Calculated properties

Task: estimate the MACE-MPA-0 (machine-learned potential) result for the (11-20) facet of rhombohedral Hg2STe (R3m) (4.4 Å film).
Answer: γ_surf 0.05 J/m^2

Q: What does r2SCAN+rVV10 give for the (110) surface of MgO (Fm-3m) (17.9 Å film) (remark: doubtful: it includes the strain energy of another functional's geometry)?
A: The γ_surf is 2.69 J/m^2.
Experiment gives MgO (Fm-3m) a mean surface energy of 1 J/m² (298 K, in vacuum or inert gas).

Task: estimate the DFT-PBEsol result for the (11-20) facet of trigonal In2AlSb3 (P3m1) (4.5 Å film).
Answer: γ_surf 0.41 J/m^2

Task: estimate the rigid-ion Morse (force field) result for the (010) facet of orthorhombic ZrO2 (zirconium(IV) oxide) (Pnma) (4.0 Å film).
Answer: γ_surf 0.99 J/m^2
Measurements on ZrO2 (amorphous) find a mean surface energy of 0.5 J/m² (surface in air, drop solution calorimetry).